Simulation summary

A nitrogen atom occupying an oxygen lattice site complexed with a silicon atom occupying a germanium lattice site in α-quartz GeO₂ (space group P3₁21) was studied in hybrid DFT (HSE06), where its net spin moment at charge +1 equals 2 μB, its net spin moment at charge 0 equals 1 μB and its net spin moment at charge -1 equals 0 μB.
A tin atom occupying a bismuth lattice site in SrBiO₂Br (space group Cmcm) was studied in r2SCAN with HSE06 band edges, where its (+/0) donor level above the valence band equals 1.49 eV, its (+/0) donor level below the conduction band equals 2.77 eV, its (0/-) acceptor level above the valence band equals 2.09 eV and its (0/-) acceptor level below the conduction band equals 2.16 eV.